Calculated properties

| compound | case | method | remark | k_stretch(Mn–Si) for the nearest Si [eV/Å²] | bond-stretching force constant between manganese and each of its 2nd to 4th closest silicon atoms [eV/Å²] |
|---|---|---|---|---|---|
| diamond cubic Si | Mn_Si defect, neutral, 3 unpaired electrons | r2SCAN meta-GGA | rough, as its electronic state depends on the k-points; sensitive to a small gap between the defect's levels | 7.7 | 5.9 |